compound, symmetry, case, method, result
CN4Si2, Aea2, +1.5% shear deformation between [001] and [100], TASK, calculated E_g 5.74 eV
CCa2Co2Ge2, C2/m, -, DFT (r2SCAN), E_form -0.42 eV/atom